clean Ge(001) 2×1, neutral N atom on Ge's site, lateral cell area of 1.28 nm² by r²SCAN+rVV10 (remark: includes a rearrangement of the surface) → average length of the N–host bonds in the third atomic layer, in the trough between dimer rows 1.96 angstrom